Computed values

Mn3Co2PtNi2 [Fmm2, No. 42] was studied in PBEsol (remark: doubtful), where its lattice constant a equals 7.050 Å, its lattice constant b equals 7.122 Å, its lattice constant c equals 7.300 Å, its density equals 10.78 g/cm³ and its mean distance to the nearest neighbour equals 2.473 Å. Within PBEsol, NiCo4Ge2 [R-3m, No. 166] (biaxial ε∥ = -1.5%, (0001) plane) is found to have a net magnetic moment of 0.27 μB/atom. Within r²SCAN+rVV10, FePtPdCu [F-43m, No. 216] is found to have a formation energy of -0.22 eV/atom. CsHg2InTe4 [I222, No. 23] was studied in HSE06, where its calculated smallest direct gap equals 2.163 eV and its hole mass (harmonic mean over directions) equals 0.836 m_e. Within HSE06, RbFeO6I [P312, No. 149] (under 20 GPa pressure) is found to have a density of 5.464 g/cm³, a mean distance to the nearest neighbour of 1.910 Å, a shortest distance from Fe to its first shell of neighbours of 1.833 Å, a longest distance from Fe to its first shell of neighbours of 1.833 Å and a change in volume of -20.57 %. Within BEEF-vdW, VAu2 [Cmcm] (-1.5% uniaxial strain along [100]) is found to have a density of states within about 0.4 eV of the Fermi level of 0.872 states/eV per atom and a largest spin moment on one atom of 1.945 μB. BaTeCl6 [C2, No. 5] was studied in WC (remark: doubtful), where its lowest optical phonon at the zone centre (negative if imaginary) equals -28.37 cm⁻¹. Within r²SCAN-L, Ru6CoCu [Pm-3, No. 200] (remark: doubtful: it includes the strain energy of another functional's geometry) is found to have a formation energy of 0.40 eV/atom. MgCoO2 [Pmmm] was studied in PBEsol+DMFT, where its largest lasting moment of a d shell in the paramagnet equals 2.856 μB and its largest instantaneous moment of a d shell equals 2.880 μB. alpha-carbon tetrafluoride was studied in r²SCAN+D3(BJ) (remark: doubtful), where its hole mass (harmonic mean over directions) equals 8.449 m_e. Within rVV10, FePd2Zn [I4/mmm, No. 139] (magnetic configuration: parallel) is found to have a calculated band gap of 0.00 eV. Mg3ZnHf4Co6 [Pm] was studied in r2SCAN, where its formation energy equals 0.02 eV/atom. Within PBEsol+D3, Ag2ZnSnS3Te [Cm] is found to have a calculated band gap of 0.00 eV. Rh8Au [I4/mmm] was studied in PBEsol, where its volume equals 14.0 Å³/atom. TiRuPd2Si5 [P3m1, No. 156] was studied in PBEsol, where its formation energy equals -0.40 eV/atom. Within HSE12s, ordered SrZnGe0.5Sn0.5 [P-6m2, No. 187] is found to have a calculated band gap of 0.00 eV. CdGeTeO6 [P312] was studied in r²SCAN-L, where its mean electron effective mass equals 0.27 m_e. TiSn3S6Se2 [C2, No. 5] was studied in rev-vdW-DF2 (remark: doubtful: it includes the strain energy of another functional's geometry), where its formation energy equals -0.59 eV/atom. Rh3Ni [P63/mmc, No. 194] was studied in PBEsol, where its volume equals 12.9 Å³/atom. Within HSE06, AgSc4AlSe8 [P-42m, No. 111] (+2.4% uniaxial deformation along [100], cell otherwise fixed) is found to have a calculated band gap of 2.62 eV. Within r2SCAN, YHfFe2CGe2 [Cm, No. 8] (under 2.5 GPa pressure) is found to have a lattice constant a of 10.34 Å, a lattice constant b of 3.798 Å, a lattice constant c of 6.571 Å, a density of 8.708 g/cm³, a mean distance to the nearest neighbour of 2.120 Å and a shortest distance from Y to its first shell of neighbours of 2.562 Å. Within PBEsol, ordered Mg0.25Hg0.75S [P-43m, No. 215] is found to have a formation energy of -0.48 eV/atom. Within HSE06, Hf5ZrSe3 [R3, No. 146] (constrained to the Hf5ZrS3 lattice) is found to have a density of states within about 0.2 eV of the Fermi level of 0.220 states/eV per atom. Within HSE06, SrPtSn2Ge [I4mm, No. 107] is found to have a bulk modulus of 75 GPa. Ni3In2 [P-3m1, No. 164] was studied in MS0, where its density of states within about 0.2 eV of the Fermi level equals 0.771 states/eV per atom. Within TASK, Rb2SnH5F [I4mm, No. 107] (ε_[100] = +2.25%, uniaxial) is found to have a median energy of the optical transitions of 9.916 eV. Within SevenNet-l3i5 (machine-learned potential), V2WC2 [Cmc21, No. 36] is found to have a formation energy of -0.34 eV/atom. Within LDA, UAl3 [Pm-3m] (remark: not the ground state) is found to have a lowest optical phonon at the zone centre (negative if imaginary) of 188.5 cm⁻¹. FeCoO4 [Imm2, No. 44] was studied in r2SCAN (remark: doubtful), where its volume equals 8.6 Å³/atom. Fe6IrAl [R-3m] was studied in HSE06, where its volume equals 12.9 Å³/atom. Within HSE06, MgZnGa [P63/mmc, No. 194] is found to have a formation energy of -0.10 eV/atom. Within PET-OMat-S (machine-learned potential), Ge6Se5Te [C2/m, No. 12] is found to have a volume of 24.0 Å³/atom.